With HSE06 on r2SCAN geometries, we obtain for an O atom (bonded to 2 Ga and 1 Zn at 1.84 to 1.95 Å) in amorphous InGaZnO4 of low density (5.24 g/cm³) (defect-free, quenched sample 4) (remark: such values missed their lab check; a learned potential made the glass) a quadrupole coupling C_Q of ¹⁷O of 5.85 MHz.